With r2SCAN+U, we obtain for Mg4TiO5 (C2/m) a density ρ of 3.86 g/cm^3.

Calculations on interstitial H in chalcopyrite BeSiAs2 (I-42d) with the study of a defect in HSE06 (with r2SCAN's lattice and size correction) yield a donor level below the CBM (HSE06) of 0.75 eV, a defect acceptor charge transition level (CTL) relative to E$_{V}$ from the HSE06 hybrid functional of 0.90 eV, a HSE06 depth of the defect's deepest level from the nearer band edge of 0.75 eV and an E$_{f}$(H_i⁺, E$_{F}$ = E$_{VBM}$) from HSE06 referenced to H$_{2}$(g) of 1.30 eV.

Calculations on Ba$_{4}$Zr$_{3}$TiO$_{12}$ (P4/mmm) with HSE06 with spin-orbit coupling where it matters, at 300 K yield a HSE06 electron DOS mass of 1.18 mₑ.

Calculations on Rb$_{2}$Ba$_{10}$Si$_{4}$O$_{19}$ (P4/m) with r2SCAN yield an atomic volume of 17.3 Å³/atom.

Calculations on TaWC$_{2}$ (P6$_{3}$/mmc) with r2SCAN yield a ΔH$_{f}$ of -0.20 eV per atom.

Calculations on Bi$_{6}$Te$_{2}$S (P$\bar{3}$m1) with r2SCAN+rVV10 yield an atomic volume of 33.4 Å³/atom.

With r2SCAN+U+rVV10, we obtain for LiCuO$_{2}$ (C2/m) a density ρ of 4.50 g/cm^3 and a formation energy with respect to competing phases of 45 meV per atom.

With r2SCAN+rVV10, we obtain for Li2TeO4 (Pbcn) a shear modulus of 57 GPa and a modulus of elasticity in tension of 141 GPa.